DFT results

| Crystal | System | Functional | Remark | Result |
|---|---|---|---|---|
| gas-phase reaction InCl2(NEtMe) → InHCl2 + MeN=CHMe | - | ωB97M(2)//PBE0-D3(BJ) | not checked against measurements | activation enthalpy at 298 K (one step) 148.3 kJ/mol |
| gas-phase reaction Ti(MeCp)Et3 → Ti(MeCp)HEt2 + C2H4 | - | CCSD(T)//PBE0-D3(BJ) | not checked against measurements | activation enthalpy at 298 K (one step) 125.8 kJ/mol |
| formation of RuO2(SiH3O)(OH) from RuO4 and SiH4 via gas-phase addition | - | ωB97M-V//ωB97X-D3(BJ) | not checked against measurements | activation enthalpy at 298 K (from separated reactants, singlet path) 32.2 kJ/mol |
| gas-phase reaction SiHMe(OEt)2 + HF → SiMeF(OEt)2 + H2 | - | CCSD(T)//PBE0-D3(BJ) | not checked against measurements; the barrier from the reactants' complex may be much higher | activation enthalpy at 298 K (one step, from separated reactants) 106.9 kJ/mol |
| oxidative addition reaction Rh(acac)(g) + HCl(g) → RhH(acac)Cl(g) | acac: acetylacetonate | ωB97M-V//ωB97X-D3(BJ) | this method missed its lab check on activation energies; a ground state's spin is unsure | activation enthalpy at 298 K (from separated reactants, triplet path) -32.9 kJ/mol |
| gas-phase oxidative addition Ir(acac)(CO)2 + N2H4 → Ir(acac)(NH2)2(CO)2 | acac: acetylacetonate | ωB97M-V//ωB97X-D3(BJ) | this method missed its lab check on activation energies; spin-contaminated | activation enthalpy at 298 K (from separated reactants, singlet path) 208.7 kJ/mol |
| the gas-phase reaction AlH(N(CH3)2)2 → AlH2(N(CH3)2) + CH3NCH2 | - | PBE0-D3(BJ) | the same calculation in ωB97M-V missed its lab check on main-group barriers; the saddle lies below the separated products | activation enthalpy at 298 K (one step) 171.6 kJ/mol; activation entropy at 298 K and 1 bar (one step) 4 J/(mol K) |
| gas-phase reaction HfCp2Cl2 + cyclo[CH2SiH2CH2SiH2] → Hf(CH2SiH2CH2SiH2Cl)Cp2Cl | second reactant: a molecular model of a carbosilane ring of two Si; surface modeled: a low-k organosilicate | r2SCAN-D4//ωB97X-D3(BJ) | not checked against measurements; another of the model's groups binds in the highest saddle, which may lie too low | activation enthalpy at 298 K (from separated reactants, singlet path) 164.5 kJ/mol |
| the gas-phase reaction Si(CH3)3(NHSi(CH3)3) + SiF(OH)(OSiH3)2 → Si(CH3)3(OSiF(OSiH3)2) + Si(CH3)3(NH2) | second reactant: a molecular model of a silanol beside a fluoride; surface modeled: silica | PBE0-D3(BJ)//ωB97X-D3(BJ) | not checked against measurements | activation enthalpy at 298 K (from separated reactants, singlet path) 46.3 kJ/mol |
| the gas-phase reaction TiCp2(OiPr)2 → TiCp2H(OiPr) + Me2CO | - | PBE0-D3(BJ) | not checked against measurements | activation enthalpy at 298 K (one step) 194.2 kJ/mol; activation entropy at 298 K and 1 bar (one step) -13 J/(mol K) |
| gas-phase reaction Mo(EtCp)(CO)2(NO) + H2 → MoH(CO)2(NO) + EtCpH | - | CCSD(T)//PBE0-D3(BJ) | not checked against measurements; the saddle lies below the separated products; oxidative addition wasn't searched | activation enthalpy at 298 K (one step, from separated reactants) 254.1 kJ/mol |
| gas-phase reaction AlHMe2 + NH3 → AlMe2(NH2) + H2 | - | ωB97M(2)//PBE0-D3(BJ) | not checked against measurements; the barrier from the reactants' complex may be much higher | activation enthalpy at 298 K (one step, from separated reactants) 6.9 kJ/mol |